Simulation summary

[HSE06@PBE] Mg₂Cd₄S₃Se₃ (P3m1), under 2 GPa pressure: calculated bandgap energy = 1.94 eV